Computed values

With r2SCAN, we obtain for the (332)[1-10] symmetric tilt GB in C11b-structure WSi2 (remark: not checked against measurements) an interfacial energy of the grain boundary of 1.942 J/m² and an excess volume divided by interface area, δV of 0.28 Å.
Calculations on the Σ53 (950)[001] symmetric tilt grain boundary in fcc Al with PBEsol (remark: the same calculation in r2SCAN missed its lab check) yield a specific grain boundary energy of 0.584 J/m².
Calculations on the (31-43) twin interface in Re (hcp) with RPBE (remark: the same calculation in r2SCAN missed its lab check) yield a specific grain boundary energy of 1.585 J/m².
With RPBE, we obtain for the Σ43 (761)[-111] symmetric tilt grain boundary in bcc W (remark: the same calculation in r2SCAN missed its lab check) a specific grain boundary energy of 1.964 J/m².